Calculated properties

formula & space group & case & functional & result \\
\hline
InSbSTe2 & R3m & on the lattice of BiSbSTe2 & GGA-PBEsol & average DOS within approximately ±0.2 eV of the Fermi level 0.483 states/eV per atom \\
TiMoCN & R3m & - & LDA (VWN) & average DOS within approximately ±0.2 eV of the Fermi level 0.397 states/eV per atom; mean Fermi velocity ⟨v$_{F}$⟩ 5.186 10⁵ m/s \\
tantalum monoxide (TaO) & Pm-3m & - & WC & average DOS within approximately ±0.2 eV of the Fermi level 0.300 states/eV per atom \\
TiCr$_{3}$Al$_{2}$C$_{2}$ & P3m1 & uniaxial strain ∥ [11-20]: +3% & LAK & average DOS within approximately ±0.2 eV of the Fermi level 0.506 states/eV per atom \\
Cd$_{2}$ZnN$_{2}$ & I4/mmm & uniaxial strain ∥ [110]: +0.75% & GGA-PBEsol & average DOS within approximately ±0.2 eV of the Fermi level 0.096 states/eV per atom; energy relative to the unstrained structure 0.181 meV atom⁻¹; uniaxial normal stress (compression negative) 0.545 GPa \\
Rh3Co2Al5 & C2/m & - & GGA-PBE & average DOS within approximately ±0.2 eV of the Fermi level 0.365 states/eV per atom \\
NaGaSSe & R3m & - & optB88-vdW & average DOS within approximately ±0.2 eV of the Fermi level 1.062 states/eV per atom; mean Fermi velocity ⟨v$_{F}$⟩ 2.208 10⁵ m/s \\
Nb$_{4}$CN$_{3}$ & P-3m1 & (11-20) in-plane biaxial strain of -2.4% & GGA-PBE & average DOS within approximately ±0.2 eV of the Fermi level 0.300 states/eV per atom; energy relative to the unstrained structure 26.43 meV atom⁻¹; average in-plane stress (tensile positive) -16.53 GPa \\
ordered W$_{0.6}$Mo$_{0.4}$ & C2/m & - & vdW-DF-cx & average DOS within approximately ±0.2 eV of the Fermi level 0.535 states/eV per atom \\
Li$_{2}$AgIn & F-43m & - & rev-vdW-DF2 & average DOS within approximately ±0.2 eV of the Fermi level 0.326 states/eV per atom; mean Fermi velocity ⟨v$_{F}$⟩ 10.32 10⁵ m/s; G$_{Hill}$ 18.58 GPa; E$_{VRH}$ 49.03 GPa; elastic tensor component C$_{11}$ 53.51 GPa; elastic tensor component C$_{12}$ 41.09 GPa \\
Al$_{2}$Cu$_{3}$ & R-3m & lattice fixed to that of Co$_{2}$Cu$_{3}$ & GGA-PBE & average DOS within approximately ±0.2 eV of the Fermi level 0.274 states/eV per atom \\
ReSSe & P-3m1 & (0001) in-plane biaxial strain of -1% & r2SCAN+rVV10 & average DOS within approximately ±0.2 eV of the Fermi level 0.616 states/eV per atom \\